Calculated properties

compound	space group	system	method	theoretical energy band gap [eV]
ordered Hf0.5Zr0.5STe	No. 8	-1% (100) biaxial strain	LDA	0.00